Simulation summary

formula, case, theory, remark, result
a free-standing (111) film of 5 cation layers cut from polar orthorhombic (Pca21) Hf0.5Zr0.5O2, "polar axis c, Hf and Zr in alternate planes, with 1 × (O²⁻ added on the positive face and O²⁻ taken off on the negative face) per 45 Å² cell", one-shot HSE06 on r²SCAN+rVV10 orbitals and geometries, this method missed its lab check; it may have no barrier to the lower form; only metastable; the k-mesh can miss a band edge, "ionisation energy (from the bulk band edge, polarization's positive face) 9.33 eV; ionisation energy (from the bulk band edge, polarization's negative face) 6.39 eV"
a free-standing (100) film of 6 cation layers cut from non-polar orthorhombic (Pbcn) ZrO2, "indexed on a 5.0 × 5.6 × 5.2 Å cell, with 1 H2O taken up on each face per 29 Å² cell", HSE06 on r²SCAN+rVV10 geometries, not checked against measurements; the Pbcn crystal isn't quite a minimum; sensitive to the arrangement of H; the k-mesh can miss a band edge, ionisation energy (mean of both faces) 7.70 eV; electron affinity (mean of both faces) 2.08 eV; theoretical band gap (counting any surface states) 5.61 eV
"m-HfO2 (100) slab in vacuum (P21/c, 4 cation layers)", uncovered surfaces, HSE06 on r²SCAN+rVV10 geometries, this method missed its lab check; the k-mesh can miss a band edge, "ionisation energy (from the bulk band edge, mean of both faces) 8.68 eV"